Simulation summary

clean Re(0001), ordered monolayer of the amine C6H7N (R-NH2 → RNH2*, R = phenyl), 5.08 molecules per nm², 2 per cell | r²SCAN+rVV10 on rev-vdW-DF2 geometries (remark: not checked against measurements) | WF of the uncoated surface 5.18 eV
Ta2N (P-31m), Ga migration by the vacancy mechanism, on Ta's site, paired with a vacancy of Ta | optB86b-vdW on r²SCAN geometries (remark: not checked against measurements) | impurity–vacancy binding energy (positive if attractive) 0.62 eV
VSi2 (vanadium disilicide) (P6222, No. 180), chemical (antisite) disorder, long-range order parameter 0.50, where 1 is ordered and 0 random, begun with parallel moments, atoms at rest, averaged over directions, two spin channels in parallel | PBEsol + Kubo-Greenwood (remark: not checked against measurements; spin mixing could raise it; the host has few or slow carriers, so it may be off severalfold; the lattice partly rebuilt itself on relaxing; a cell changed shape, which a film might not allow) | residual electrical resistivity 196 μΩ·cm
InAlP2 (P-4m2) with C on 6.25% of the Al sites (6.8×10²⁰ cm⁻³), ordered alloy, periodic array of neutral dopants, at the undoped r2SCAN lattice, site symmetry m, no spin-orbit coupling | LAK on r²SCAN geometries (remark: not checked against measurements; another form is close in energy, and other methods may prefer it) | magnetic moment per dopant atom 1 μ_B | magnetisation projected onto the C atom 0.36 μ_B | local magnetic moment on the neighbors of C 0.01 μ_B
diffusion of the pair of substitutional Cu and a vacancy on Ti sites along the Σ3 (112)[1-10] symmetric tilt grain boundary in rock-salt TiN | PBEsol (remark: not checked against measurements) | segregation energy referenced to the identical defect in bulk TiN (negative values favor segregation) -1.80 eV
intermediate of the gas-phase ligand exchange Cu(iPr-amd) + Al(N(CH3)2)3 → Cu(N(CH3)2) + Al(N(CH3)2)2(iPr-amd), singlet, with both the old and the new bonds; iPr-amd: N,N'-diisopropylacetamidinate | r²SCAN-D4//ωB97X-D3(BJ) (remark: not checked against measurements) | 298 K enthalpy referenced to the isolated reactants -261.0 kJ/mol
amorphous Ga-Zn mixed oxide with a molar Ga-to-Zn ratio of 1:1, Zn atom (bonded to 4 O; 3.74 Å from the defect) at an O vacancy holding one H (charge +1; as H on metal; the missing O was bonded to 2 Ga and 1 Zn; nearest metals Ga at 1.8 Å, Ga at 2.7 Å, Zn at 3.0 Å, Zn at 3.5 Å and Ga at 3.6 Å) | HSE06 on r²SCAN geometries (remark: such values missed their lab check; a learned potential made the glass; the sign means little, as η is near 1) | QCC C_Q for Zn-67 -19.4 MHz
bixbyite indium sesquioxide, Se substitutional on O, charge +4, Se relaxed off the site, like an interstitial beside a vacancy, no free-carrier scattering, 1e20 defects/cm³ | HSE06 (partly with r²SCAN force constants) + T-matrix and Boltzmann transport (remark: the same calculation in r2SCAN missed its lab check on dopants that give free carriers) | phonon thermal conductivity at 300 K with the defect's mass mismatch but unchanged force constants 12.4 W m-1 K-1
amorphous SiO_x (x = 1.75) in a supercell of composition Si40O70, one N2 molecule, at one cell's bottleneck, in a ring of 7 Si and 6 O atoms, centred 2.13 Å from the nearest atom of the undisturbed glass, closest contact N to O 2.56 Å, at the transition state | r²SCAN+rVV10 (remark: the glass is a bond-switching model) | highest harmonic eigenfrequency of the guest with the glass immobilised 2480 cm-1 | ω_harm of the guest (2nd highest mode, fixed host) 290 cm-1 | 3rd highest harmonic normal-mode frequency of the gas species with the glass network fixed 240 cm-1 | harmonic vibrational frequency of the guest's 4th highest mode with the glass atoms frozen 220 cm-1 | harmonic vibrational frequency of the guest's 5th highest mode with the glass atoms frozen 210 cm-1
dimerized Si(100) (2×1) with a monolayer of F, one on each dimer atom, Cl atom (bonded to Al; Cl-Al 2.07 Å) of intact adsorbed AlCl3, coverage 0.85 per nm² | HSE06 ΔSCF on r²SCAN+rVV10 geometries (remark: not checked against measurements; at best metastable, as a reacted form is lower) | Cl 2p3/2 core-electron binding energy shift (ΔCEBE) relative to Cl bound to Al in an isolated AlCl3 molecule -1.27 eV
amorphous GeSe, reaction Ge-Ge + H2O → Ge-OH + H-Ge of one molecule with one Ge-Ge bond, at one 2.65 Å bond picked for a low transition state, with the attacked Ge bonded to 2 Se and 2 Ge, and the leaving Ge to 2 Se and 2 Ge at angles of 99°, 108° and 140° to the bond | transition-state theory on r²SCAN+rVV10 (remark: not checked against measurements; a learned potential made the glass; the highest of 2 saddles; no tunnelling or back reaction) | common logarithm of the preexponential factor A in s⁻¹ (T = 900 °C, zero-point contribution included) 12.4
amorphous Ga-Zn mixed oxide with a molar Ga-to-Zn ratio of 5:1, O atom (of a hydroxyl; neighbours Ga at 1.96 Å (which has 4 O), Ga at 2.04 Å (5 O); H at 0.966 Å; 0.97 Å from the defect) at interstitial H (charge -1; as a hydroxyl; nearest metals Ga at 2.5 Å, Zn at 2.5 Å, Ga at 2.6 Å, Ga at 2.7 Å and Ga at 2.9 Å) | LAK on r²SCAN geometries (remark: such values missed their lab check; a learned potential made the glass; metals trap two of the electrons) | ¹⁷O quadrupole coupling C_Q (eQV_zz/h) -6.61 MHz | ηQ 0.74
β-Si3N4(0001) with surface group densities of 6.0 nm⁻² for NH2 and 6.0 nm⁻² for NH, etch step (*N)2(*NH)SiH + HF(g) + H2O(g) → (*N)2(*NH)SiF + H2(g) + H2O(g) (HF replacing H, with H2O as the proton's relay), 1.50 nm² cell | r²SCAN+rVV10 | ZPE(TS) − ZPE(adsorbed reactant) -0.06 eV | ΔE_ZPE (coadsorption of both molecules, before reaction) 0.14 eV
HfZrO4 (HZO) (Pc, No. 7), Si-vacancy pair (Si_{Hf}–v_{O}), polar orthorhombic phase, Hf and Zr in alternate (001) planes, charge 0, at a 3-fold site of O, C1 symmetry, atom: the defect's Si, with 3 O and 1 Hf as neighbours | r²SCAN (remark: the structure may be metastable in r2SCAN) | on-site force constant along the stiffest axis (all other atoms fixed) 26.9 eV/Å² | self-force constant along the middle principal axis with the rest of the lattice frozen 24.5 eV/Å² | minimum principal value of the onsite force-constant tensor Φii (all other atoms clamped) 11.6 eV/Å²
rutile TiO2 (P42/mnm), interstitial H next to interstitial H, charge 0, spin 1, about C1 symmetry, nucleus: O with 3 Ti at 1.87 to 2.03 Å, 7.12 Å from the atom with the most spin | DD-PBE0 on HSE06 geometries (remark: the sign means little, as η is near 1) | oxygen-17 quadrupole coupling constant (QCC) 1.29 MHz
4H-silicon carbide, vanadium substitutional on Si, 4H polytype, charge -1, spin 1, on the quasi-cubic site of Si, about C3v symmetry, nucleus: Si with 4 C at 1.88 to 1.90 Å, 4.39 Å from the atom with the most spin, mean of 3 alike | r²SCAN on HSE06 geometries | net unpaired spin inside the atomic Voronoi polyhedron 0.000 electrons
Ru(0001), with a quarter layer of O in hcp hollows (2×2), surface O atom (bonded to 3 Ru, and to Ru of the adsorbate; 0.1 Å above the adsorbate-free surface's top heavy atom) beside intact adsorbed (benzene)(1,3-cyclohexadiene)ruthenium, coverage 0.99 per nm² | r²SCAN on r²SCAN+rVV10 geometries (remark: partly dissociated, with a bond stretched by over 18%; at best metastable, as a reacted form is lower) | Q_Bader of O (ground state) -0.93 e | atoms-in-molecules (AIM) charge on O with the core vacancy present and its charge counted -0.69 e
hydroxylated β-Ga2O3(010), with 5.8 terminal OH and 5.8 bridging OH per nm², C atom (in C2H6Al; bonded to 3 H and Al; C-Al 1.99 Å) of the adsorbed product of the step O-H* + AlMe3 → O-AlMe2* + CH4, coverage 0.73 per nm² | HSE06 ΔSCF on r²SCAN+rVV10 geometries (remark: its lab check passed, but had no case like this; the product may have lower forms) | binding energy Eb of the carbon 1s level with respect to the vacuum level of the surface without adsorbates (calibrated to one measured line) 287.97 eV
gallium silicate model compound Si(OH)3-OGa(OH)2(H2O) undergoing Si–O cleavage by H3PO4 in aqueous medium, 3 further explicit waters, etchant at 1 mol/L, associative path | LC-ωPBE-D3(BJ)/SMD//B3LYP-D4 (remark: this method missed its lab check; includes the metal's uptake of water; the metal may hold too few waters; forms with a further bridge, which can be much lower, were left out) | Gibbs energy of activation Δ‡G for TS1 measured from the isolated reactants (formation of the Si-O bond, 25 °C) 45.5 kJ/mol | free energy of the adduct intermediate relative to the isolated reactants at 25 °C 22.5 kJ/mol
GaN (gallium(III) nitride) (P63mc, No. 186), primary knock-on gallium atom, wurtzite structure, bonded to 4 N, 192-atom cell at 0 K, kicked about 3° off [11-20], 33° from pointing at a bonded neighbour, on a line that passes 0.2 Å from the Ga atom 3.2 Å ahead, one trajectory after a recoil of 74 eV | r²SCAN molecular dynamics (remark: the pseudopotentials are a few % off in the closest collision) | recoil atom kinetic energy after 651.34 fs 0.45 eV
amorphous In-Ga oxide (In:Ga = 3:1), O atom (bonded to 3 In and 1 Ga; 3.87 Å from the defect) at interstitial H (charge -1; as a hydroxyl; nearest metals In at 2.6 Å, In at 2.6 Å, In at 2.9 Å, In at 3.2 Å and In at 3.5 Å) | r²SCAN (remark: not checked against measurements; a learned potential made the glass; metals trap two of the electrons, and in HSE06 such forms are almost never as stable as charge +1; without the cell's charged background, about 0.2 eV higher per unit of positive charge; with the core hole its sign may differ) | O 1s binding energy shift without final-state effects, relative to the O average in the defect-free film -0.08 eV | initial-state contribution to the O 1s binding energy shift, referenced to the same atom with no defect present 0.03 eV
net deposition reaction TiBr4 (g) + 3 SiH3N(CH3)2 (g) -> TiSi (s) + 3 HN(CH3)2 (g) + 2 SiBr2 (g) + 3 H2 (g) | r²SCAN+rVV10//rev-vdW-DF2 (remark: this method missed its lab check, putting depositions too far uphill) | ΔE_elec of reaction 4.23 eV | Gibbs free energy of reaction at 200 °C and 1 bar partial pressure of each gas 1.81 eV | Gibbs free energy of reaction at 300 °C and 1 bar partial pressure of each gas 1.31 eV | Gibbs free energy of reaction at 400 °C and 1 bar partial pressure of each gas 0.81 eV
one Se atom on suspended graphene with a hexavacancy whose 6 rim carbons are each passivated by one H | HSE06-D3(BJ) on r²SCAN+rVV10 geometries (remark: barely checked against measurements) | atomic binding energy at the strongest binding site (free-atom reference, exothermic positive) 0.90 eV
AlN (aluminum nitride), B-vacancy pair (B_{Al}–v_{N}), charge +2, spin 1/2, about Cs symmetry, nucleus: Al with 4 N at 1.88 to 1.91 Å, 3.0 Å from the atom with the most spin, mean of 2 alike | DD-PBE0 on HSE06 geometries (remark: the sign means little, as η is near 1) | ²⁷Al CQ -2.26 MHz
amorphous Ga-Zn oxide (Ga:Zn = 2:1), Ga atom (with a share of the trapped electrons; neighbours O at 1.88, 1.99, 2.09 and 2.12 Å; nearest metal Ga at 2.52 Å; 2.5 Å from the defect) at interstitial H (charge -1; as a hydroxyl; nearest metals Ga at 2.4 Å, Ga at 2.5 Å, Ga at 2.6 Å, Ga at 2.8 Å and Zn at 3.0 Å) | HSE06 ΔSCF on r²SCAN geometries (remark: not checked against measurements; a learned potential made the glass; metals trap two of the electrons; includes a lasting rearrangement of the glass; without the cell's charged background, about 0.2 eV higher per unit of positive charge) | core-electron binding energy shift ΔCEBE of Ga 2p from the Ga mean in the defect-free film -0.35 eV
clean Al(111), C atom (bonded to 3 H and C; one of 4 alike) of intact adsorbed Hf(NEtMe)4, coverage 0.69 per nm² | RPBE ΔSCF on r²SCAN+rVV10 geometries (remark: its lab check passed, but had no case like this; the hole is probably overscreened in this small cell; a charge-transfer final state, so the main line may lie higher) | C 1s core-level binding energy (CLBE, Fermi-level reference, aligned to one measured peak) 285.59 eV
the gas-phase ligand exchange TiHCpCl2 + AlH3 → TiH2CpCl + AlH2Cl | ωB97X-D3(BJ) | first reactant's reacting Ti–Cl bond length 2.21 Å | first-reactant Mayer bond order for the Ti–Cl bond that undergoes reaction 1.11 | Hirshfeld partial charge on the Ti atom of the first reactant 0.33 e | r(Al-H) for the reacting bond of reactant 2 1.59 Å | MBO(Al–H) for the reacting bond in the second reactant 0.95 | Hirshfeld charge on Al in the second reactant 0.49 e
α-cristobalite SiO2(101) surface with 4.9 single silanol groups per nm², band of the O-H stretch of weakly hydrogen-bonded OH bonded to Si (the lower in wavenumber of 2 such; one mode per cell) at the reacting site before the step O-SiMe3* + MoO2Cl2 → O-MoO2Cl* + SiMe3Cl (earlier: SiMe3(NMe2) binds at O-H and loses NMe2 as HNMe2), 1.6 nm² cell | PBEsol | avg. bond length (stretching bonds) 0.984 Å
Mo3Al8 (C2/m, No. 12), C-vacancy pair (C_{i}–v_{Al}), vacancy on the 4i Al site whose nearest neighbor is Al at 2.68 Å, cell with β = 101° | PBEsol (remark: not checked against measurements) | ΔEf relative to the most stable C site (Al-rich limit set by E_f = 0 for a native defect) 2.43 eV | ΔEf relative to the most stable C site (Mo-rich limit set by E_f = 0 for a native defect) 1.52 eV | formation energy above that of the most favorable C site, for chemical potentials at the middle of their allowed range 1.98 eV
single He atom inserted into amorphous WSi2, in one cell, at the highest saddle of the easiest endless path, with nearby atoms W 1.81, Si 2.23, W 2.38 Å away, without zero-point energy | PBEsol on rescaled r²SCAN geometries (remark: not checked against measurements; a most stable site has a host atom moved to another place, and a lower one may have been missed; for H in metallic glasses such barriers are mostly above the measured ones; a learned potential made the glass) | diffusion activation energy 2.18 eV
interstitial O in the subsurface region of the Si-terminated h-MoSi2(10-11) surface, the most weakly bound atom of an adsorbed layer of 5.6 O atoms/nm² (4 per cell), with the others left on the surface, most stable site up to 2.15 Å deep | BEEF-vdW on rescaled rev-vdW-DF2 geometries (remark: the same calculation in rev-vdW-DF2 missed its lab check on pure metals) | energy relative to adsorbed O 2.04 eV
elementary step AlI2(ads) + CuI(ads) → AlI3(ads) + Cu(ads) on η2-CuAl(001) (Al/Cu termination, axes b < c < a) | harmonic transition-state theory on optB88-vdW//rev-vdW-DF2 (remark: the same calculation in rev-vdW-DF2 missed its lab check on barriers; a lower path, on which other bonds change too, may exist) | common logarithm of the rate constant of the forward reaction in s⁻¹ per site, at 200 °C and unit coverages 4.0 | common logarithm of the rate constant of the forward reaction in s⁻¹ per site, at 300 °C and unit coverages 5.5 | common logarithm of the rate constant of the forward reaction in s⁻¹ per site, at 400 °C and unit coverages 6.5 | log10 of the reverse rate coefficient in s⁻¹ per surface site at 300 °C, for unit coverages of the reacting species 8.3